Task: estimate the DFT (PBEsol) result for CsHg$_{2}$InSe$_{4}$ [I222].
Answer: shear modulus (Hill average) 8.28 GPa, Young's modulus (Hill average) 21.07 GPa, Poisson's ratio (Hill average) 0.273, longitudinal speed of sound in a polycrystal 2.088 km/s and transverse speed of sound in a polycrystal 1.166 km/s

Task: estimate the PET-MAD-S 1.6 (machine-learned potential) result for NaLiAgAs [F$\bar{4}$3m].
Answer: longitudinal speed of sound in a polycrystal 3.702 km/s, transverse speed of sound in a polycrystal 1.829 km/s and elastic Debye temperature 234.8 K

Q: What does Stillinger-Weber (force field) give for Cd$_{3}$ZnTe$_{4}$ [R3m]?
A: The elastic constant C44 is 17.05 GPa, the Poisson's ratio (Hill average) is 0.309, the longitudinal speed of sound in a polycrystal is 3.520 km/s, the transverse speed of sound in a polycrystal is 1.851 km/s and the elastic Debye temperature is 193.2 K.

Q: What does r2SCAN+SOC give for Na$_{2}$MgHgF$_{6}$ [R3]?
A: The volume is 13.2 Å³/atom.